Computed values

1. GdYO2F2 (C2/m): BEEF-vdW calculated VBM–CBM gap 3.6 eV
2. AgGaC4N4 (P-43m): DD-RSH-CAM calculated VBM–CBM gap 9.1 eV
3. chromium tungsten chloride CrWCl6 (R-3, no. 148): PBEsol (remark: not the ground state) calculated VBM–CBM gap 0.0 eV
4. hafnium zirconium carbide HfZr2C3 (P3m1, no. 156), -1.6% biaxial strain in the (0001) plane: HSE06 calculated VBM–CBM gap 0.9 eV
5. hexagonal La2O3 (P-3m1, no. 164), +3% uniaxial strain along [11-20], other dimensions held: DD-RSH-CAM calculated VBM–CBM gap 6.3 eV; vs measured: unstrained La2O3 (P-3m1): band gap = 5.9 eV
6. Hf2TaCu intermetallic (P4/mmm, no. 123): HSE06 calculated VBM–CBM gap 0.0 eV
7. Zr2S3Se (P-3m1, no. 164): HSE06+D3(BJ) calculated VBM–CBM gap 1.0 eV
8. LaAuZnGa2 intermetallic (I-4m2, no. 119), on the lattice of LaCuZnGa2: r2SCAN calculated VBM–CBM gap 0.0 eV
9. magnesium cadmium zinc oxide MgCdZn4O6 (P3m1, no. 156): PBEsol calculated VBM–CBM gap 0.3 eV
10. Li2CdSnTe2Se2 (Fmm2, no. 42): HSE06 calculated VBM–CBM gap 1.5 eV
11. KN3 (R-3m): vdW-DF3-opt2 calculated VBM–CBM gap 4.0 eV
12. MgZn2Se2Te (Cm, no. 8): HSE06 calculated VBM–CBM gap 2.4 eV